Simulation summary

We ran DFT-HSE06 on Si-site Ga complexed with Si-site Ga in α-quartz SiO2 (charge -1, spin 1/2, about C1 symmetry, nucleus: O with 1 Si at 1.58 Å and 1 Ga at 1.78 Å, 2.91 Å from the atom with the most spin) and found that its principal component of A(¹⁷O) with the smallest absolute value is 3.45 MHz, its oxygen-17 hyperfine interaction tensor eigenvalue with the middle absolute value is 3.49 MHz, its oxygen-17 hyperfine interaction tensor eigenvalue farthest from zero is -9.89 MHz and its core-polarisation term of the isotropic ¹⁷O HFCC is 3.49 MHz.